DFT results

formula & symmetry & case & functional & remark & result \\
\hline
Sr3Au9Ag2 & C2/m, No. 12 & - & MS-B86bl & - & N(E) within ~0.4 eV of EF 0.286 states/eV per atom \\
Hf2Ti2Se7Te & Pm, No. 6 & 2D slab, 2 layers & r2SCAN+D3(BJ) & - & N(E) within ~0.2 eV of EF 0.188 states/eV per atom \\
Fe11Si5 & Pm-3m, No. 221 & lithium-on-iron substitution (next to 8 Fe), 1 in 22 & DFT-PBEsol & - & substitution energy 0.13 eV \\
CsK2Au3C6 & C2/m, No. 12 & - & WC & - & electron effective mass m* 0.45 mₑ \\
HfTa5Mo6 & Immm & (001) surface, 13.6 Å film & DFT-HSE06 & - & theoretical energy band gap 0.00 eV \\
(100)-oriented Hf2Co2Zn surface & Immm, No. 71 & 8.0 Å film & DFT-PBEsol & - & N(E) within ~0.2 eV of EF 0.739 states/eV per atom \\
Ti2PtNiAl2 & P-6m2 & (11-20) surface, 4.3 Å film & r2SCAN+rVV10 & - & surface energy 2.17 J/m² \\
Au4CuSn3 & P-6m2, No. 187 & nickel-on-copper substitution, 1 in 4 & optPBE-vdW & - & N(E) within ~0.4 eV of EF 0.463 states/eV per atom \\
Re3Ru & Imm2 & (100) surface, 8.2 Å film & SevenNet-0 (machine-learned potential) & - & surface energy 3.07 J/m² \\
TaWMo2 & P4/mmm, No. 123 & - & DFT-r2SCAN & - & a 3.186 Å; length of lattice vector c 6.382 Å \\
Pt3Se4Te2 & R3, No. 146 & arsenic-on-tellurium substitution (site 2 of 2), 1 in 8 & TM & - & N(E) within ~0.4 eV of EF 0.284 states/eV per atom \\
Ta6CrGa & Pm-3, No. 200 & - & DFT-HSE06 & - & N(E) within ~0.4 eV of EF 0.551 states/eV per atom; spin polarization P close to the Fermi level -26.26 %; largest single-site spin moment (m_max) 3.163 μB \\
Sr8AsP5 & I-4, No. 82 & calcium-on-strontium substitution (site 1 of 2), 6.25% Ca & DFT-PBEsol & - & N(E) within ~0.4 eV of EF 0.828 states/eV per atom \\
Fe5Ga3 & Cmmm, No. 65 & neutral iron vacancy (site 1 of 3), 32-atom cell & DFT-r2SCAN & - & N(E) within ~0.4 eV of EF 0.496 states/eV per atom; spin polarization P close to the Fermi level -34.22 %; total magnetization of the cell 49.09 μB; largest single-site spin moment (m_max) 2.811 μB \\
SrRu2Ge2 & Fddd & - & DFT-r2SCAN & - & N(E) within ~0.2 eV of EF 0.241 states/eV per atom \\
PdAu6Cu & P4/mmm, No. 123 & neutral interstitial oxygen, 32-atom cell & DFT-r2SCAN & - & N(E) within ~0.4 eV of EF 0.301 states/eV per atom \\
AuZn4Ga & P4/mmm & (110) surface, 7.3 Å film & mTASK & doubtful & N(E) within ~0.2 eV of EF 0.202 states/eV per atom \\
(100)-oriented EuIr2Si2 surface & I4/mmm, No. 139 & 4.1 Å film & DFT-HSE06 & - & N(E) within ~0.2 eV of EF 0.435 states/eV per atom; spin polarization P close to the Fermi level 5.18 %; largest single-site spin moment (m_max) 6.939 μB \\
CaP4 & P21/c, No. 14 & neutral phosphorus vacancy (4-fold site), 30-atom cell & LMBJ & - & total magnetization of the cell 1 μB; largest single-site spin moment (m_max) 0.292 μB \\
(010)-oriented TiV2C surface & Cmcm, No. 63 & 13.0 Å film & rMS-RPBEl & - & N(E) within ~0.2 eV of EF 0.771 states/eV per atom \\
Co4PtNi & Pmm2, No. 25 & - & MACE-MPA-0 (machine-learned potential) & - & lowest optical phonon frequency at Γ (imaginary shown as negative) 82.39 1/cm \\
ZrFe4P2 & P42/mnm, No. 136 & neutral antisite iron on the zirconium sublattice, 28-atom cell, from the pure elements & optB88-vdW & doubtful: it includes the strain energy of another functional's geometry & defect formation energy 3.68 eV \\
(0001)-oriented VMo6 surface & R-3m, No. 166 & 18.8 Å film & r2SCAN+SOC & - & surface energy 3.21 J/m² \\
Ba2Au & P-3m1 & Ni substituting for Au, 1 in 9 & DFT-r2SCAN & - & a 4.733 Å; length of lattice vector c 7.692 Å; average bond length at the dopant site (6 nearest neighbors) 3.114 Å; relative change in volume per atom -1.478 % \\
In3AlN4 & P3m1, No. 156 & tin-on-indium substitution (site 1 of 6), 1 in 18 & r2SCAN+rVV10 & - & substitution energy 0.45 eV \\
(100)-oriented Au5Ga2Ge2 surface & C2/m, No. 12 & 10.7 Å film & DFT-PBEsol & - & surface energy 0.71 J/m² \\
CaPb2O2Cl2 & - & 2D slab & DFT-PBEsol & - & ionization potential 6.10 eV \\
BiSb2GaTe6 & Cm & neutral Sb vacancy (site 2 of 2), 30-atom cell & rVV10 & - & mean outward displacement of first-shell atoms from the defect site -0.077 Å; largest displacement of a host atom 0.642 Å \\
Ba2MgP2 & Cmc21, No. 36 & neutral barium vacancy (9-fold site), 30-atom cell & DFT-HSE06 & doubtful: the moment doesn't fit the electron count, so bands are partly filled on this k-mesh & theoretical width of the largest electronic gap close to EF 1.313 eV; theoretical gap between the highest occupied and lowest unoccupied levels 0.000 eV; total magnetization of the cell 1 μB; largest single-site spin moment (m_max) 0.283 μB \\
Mg2CdZnO4 & I-42m, No. 121 & silver-on-cadmium substitution, 1 in 8 & GAM & - & total magnetization of the cell 1 μB; largest single-site spin moment (m_max) 0.205 μB \\
Nb2WS5Se & Cm, No. 8 & 2D slab, 2 layers & r2SCAN+D3(BJ) & - & cleaving energy 0.48 J/m² \\
NbV2C2 & R-3m, No. 166 & - & vdW-DF2 & - & theoretical energy band gap 0.00 eV \\